{"formula": "Y₃Ni₂Ga₇", "sg": "Cmmm, orthorhombic", "xc": "DFT-r2SCAN", "L* (CIELAB colour)": 78, "a* value": 4, "CIE b*": 8, "chroma (C*_ab)": 9}
{"formula": "Cr₂Mn₂Fe₂GeSi", "sg": "P-4m2, tetragonal", "xc": "DFT-r2SCAN", "L* (CIELAB colour)": 81, "a* value": 1, "CIE b*": 6, "chroma (C*_ab)": 6}
{"formula": "MgFePt2", "sg": "P4/mmm", "xc": "DFT-r2SCAN", "L* (CIELAB colour)": 84, "a* value": -2, "CIE b*": 2, "chroma (C*_ab)": 2}
{"formula": "BaScMgPt₂", "sg": "I-4m2, tetragonal", "xc": "DFT-r2SCAN", "L* (CIELAB colour)": 72, "a* value": 11, "CIE b*": 5, "chroma (C*_ab)": 12}